low-density a-InGaZnO4 model with ρ = 4.75 g·cm⁻³, Zn atom (bonded to 4 O at 1.93 to 2.02 Å), pristine structure from quench run 3; r²SCAN with semicore states (remark: such values missed their lab check; a learned potential made the glass); nuclear quadrupole coupling constant C_Q of ⁶⁷Zn: -16.3 MHz